Simulation summary

- A15 Nb3Pt (space group Pm-3n), Mn substituting for Pt, 1 in 8: r2SCAN lattice constant a 5.160 angstrom, average distance from the impurity site to the 12 nearest atoms 2.832 angstrom, ΔV/V (per-atom volumes) -0.642 %